Calculations on Sc8Si4TeSe3 in R-3m with r2SCAN+SOC (remark: doubtful: it includes the strain energy of another functional's geometry) yield a formation energy from the elements of -1.3 eV/atom.
With r2SCAN+SOC, we obtain for In2AgSc3 in P4/mmm a formation energy from the elements of -0.5 eV/atom.
Calculations on Rh12Pt2Co in I4/m with r2SCAN yield a formation energy from the elements of 0.0 eV/atom.
Calculations on BaSeAs2O8 in C2/m with r2SCAN yield a formation energy from the elements of -1.5 eV/atom.
With HSE06, we obtain for InSc2Y2N5 in C2 a formation energy from the elements of -1.5 eV/atom.
Calculations on PdNaKAs2 in Cmcm with vdW-DF2 yield a formation energy from the elements of -0.5 eV/atom.
With HSE06, we obtain for Nb3TaAg4O12 in Im-3m a formation energy from the elements of -2.0 eV/atom.
Calculations on Al3Ga4P3As4 in R3m with AM05 (remark: doubtful: it includes the strain energy of another functional's geometry) yield a formation energy from the elements of -0.4 eV/atom.
Calculations on Zn4NiPtSc2 in Amm2 with PBEsol yield a formation energy from the elements of -0.5 eV/atom.
Calculations on BiCd2Ag3O6 in C2/m with WC yield a formation energy from the elements of -0.7 eV/atom.
Calculations on SnZnCu2SeTe3 in Cm with HSE06 (remark: doubtful: it includes the strain energy of another functional's geometry) yield a formation energy from the elements of -0.4 eV/atom.
With PET-MAD-S 1.6 (machine-learned potential), we obtain for Cu5Rh in Cmmm a formation energy from the elements of 0.0 eV/atom.
With HSE06, we obtain for silver zinc phosphate (AgZnPO4) in I-4 a formation energy from the elements of -1.8 eV/atom.
Calculations on LaHBr2 in P63/mmc with rev-vdW-DF2 yield a formation energy from the elements of -1.8 eV/atom.
With N12, we obtain for Sn4Au2Ni in C2/m (remark: doubtful: it includes the strain energy of another functional's geometry) a formation energy from the elements of -0.2 eV/atom.
Calculations on ordered Bi2S1.5Se1.5 in Pmc21 with r2SCAN yield a formation energy from the elements of -0.4 eV/atom.
Calculations on RhCr in Cmmm with r2SCAN yield a formation energy from the elements of 0.1 eV/atom.
With rVV10, we obtain for ZnSnS2 in P63mc a formation energy from the elements of -0.7 eV/atom.
With PBEsol, we obtain for Cu16Rh4Ti3Ta in P-43m a formation energy from the elements of -0.2 eV/atom.
Calculations on Co4Pt5Cu in Cm with PBEsol yield a formation energy from the elements of 0.0 eV/atom.
Calculations on In2Rh4VNb3 in Amm2 with HSE06 yield a formation energy from the elements of -0.5 eV/atom.
With LDA, we obtain for IrLa6Te2 in P-62m (remark: doubtful: it includes the strain energy of another functional's geometry) a formation energy from the elements of -0.9 eV/atom.
With PET-OMat-S (machine-learned potential), we obtain for Nb2Ta2As3P5 in P1 a formation energy from the elements of -0.5 eV/atom.
Calculations on Al4Ga4Fe4Sc in I4/mmm with HSE06 (remark: doubtful: it includes the strain energy of another functional's geometry) yield a formation energy from the elements of -0.2 eV/atom.